First-principles data

## HgS in P4_2/mnm, (001)-oriented surface, film thickness 12.5 Å
r²SCAN results
calculated direct band gap: 0.763 eV
expt.: bulk HgS (P3121): band gap 2.1 eV (red form)

## In2BiSbO8 in Immm
LDA results
remark: doubtful: it includes the strain energy of another functional's geometry
E_form: -1.64 eV per atom

## RuIr2Co in P4/mmm
MACE-MPA-0 (machine-learned potential) results
arithmetic mean of the Voigt and Reuss shear moduli: 200.5 GPa
Young's modulus (Voigt–Reuss–Hill average): 498.0 GPa
second-order elastic constant C11: 637.6 GPa
second-order elastic constant C12: 115.7 GPa
second-order elastic constant C13: 220.1 GPa
second-order elastic constant C33: 508.8 GPa

## V3Rh2Pt in P4/mmm
r²SCAN results
E_form: -0.47 eV per atom

## MgCu9In2 in C2/m, neutral In on the Cu site (InCu) (site 3 of 3), supercell of 36 atoms
r²SCAN results
density of electronic states g(E) within roughly 0.4 eV on either side of the Fermi level: 0.352 states/eV per atom

## Ti3InN2 in P6_3/mmc, neutral interstitial Ti (Ti_{i}), 48-atom cell, chemical potentials of the pure elements
r²SCAN results
remark: doubtful
E_f: 6.24 eV

## Ti2Mo4Si5 in C2/c, As dopant on a Si site (AsSi) (next to 6 Mo, 3 Si and 1 Ti), 1 out of 20
HSE results
ΔE_sub: 0.85 eV

## ordered Ta2Se1.5S1.5 in Pm
PET-OMat-S (machine-learned potential) results
arithmetic mean of the Voigt and Reuss shear moduli: 45.06 GPa
Young's modulus (Voigt–Reuss–Hill average): 114.5 GPa
maximum zone-centre phonon frequency ω_max of the modelled cell: 381.5 1/cm
isotropic Poisson ratio (VRH): 0.270
polycrystalline longitudinal elastic wave velocity v_l: 3.968 km s⁻¹
speed of sound (shear waves, polycrystal): 2.226 km s⁻¹

## Ga3Al2NP4 in Cm
LDA results
calculated largest energy gap near the Fermi level: 0.778 eV
calculated HOMO-LUMO energy gap ΔE_HL: 0.778 eV

## Co2PtNiCu4 in P3m1, (11-20)-oriented surface, film thickness 5.1 Å
r2SCAN+rVV10 results
density of electronic states g(E) within roughly 0.2 eV on either side of the Fermi level: 0.604 states/eV per atom
spin polarization near the Fermi level: -41.65 %
maximum local spin moment: 2.102 Bohr magnetons

## Hf2Se3 in C2/c, (010)-oriented surface, film thickness 22.3 Å
HSE results
E_vac − E_F: 3.91 eV

## Pt3Se4Te2 in R3, Br dopant on a Te site (BrTe) (site 2 of 2), 1 out of 8
r²SCAN results
remark: doubtful: it includes the strain energy of another functional's geometry
ΔE_sub: 0.56 eV

## V5Si in Cmmm, (100)-oriented surface, film thickness 8.1 Å
optB88-vdW results
density of electronic states g(E) within roughly 0.2 eV on either side of the Fermi level: 1.011 states/eV per atom

## Sc4AgIn2Ga in R-3m, (10-10)-oriented surface, film thickness 7.0 Å
r²SCAN results
avg. NN distance r_NN: 2.884 Å
film thickness measured between the outermost atomic centers: 6.171 Å
minimum atomic pair distance r_min: 2.739 Å

## ordered Hf0.75Zr0.25STe in Pm
r2SCAN+D3(BJ) results
average layer-to-layer distance: 6.501 Å

## Mn8N in Fm-3m, (111) surface, 4.1 Å film
PBEsol+DMFT results
maximum long-time d-shell magnetic moment in the paramagnetic phase: 1.113 Bohr magnetons
largest instantaneous d-electron local moment: 2.470 Bohr magnetons
effective mass enhancement: 2.382

## NbSiSe in P4/nmm, 2D slab, 3L
LDA (VWN) results
density of electronic states g(E) within roughly 0.2 eV on either side of the Fermi level: 0.443 states/eV per atom

## BaCaAu2Sb2 in P-3m1, neutral Ba vacancy, 24-atom cell, from the pure elements
rMS-RPBEl results
remark: doubtful: it includes the strain energy of another functional's geometry
E_f: 3.45 eV

## SrSbS2I in P2_1/m, (110)-oriented surface, film thickness 16.8 Å
SOGGA results
remark: doubtful: the cells may differ in a second way, such as a distortion that only some of them made, so their differences needn't come from the stated change
calculated bandgap energy: 1.82 eV

## Y2CuSe in Cmcm, (100)-oriented surface, film thickness 3.9 Å
r2SCAN+D3(BJ) results
surface energy per unit area: 1.40 J/m2

## MgBeSn2As4 in I-4
WC results
calculated bandgap energy: 0.46 eV

## ordered In0.2Ga0.8As0.2Sb0.8 in Cm, (010)-oriented surface, film thickness 4.3 Å
r²SCAN results
ionisation energy: 5.09 eV

## ordered LaP0.2As0.8 in Immm, (010)-oriented surface, film thickness 6.1 Å
HISS results
remark: doubtful: this k-mesh is coarse for a metal
ionisation energy: 3.98 eV

## V4AuAsN2 in P-6m2, (11-20)-oriented surface, film thickness 7.5 Å
r²SCAN results
E_vac − E_F: 4.40 eV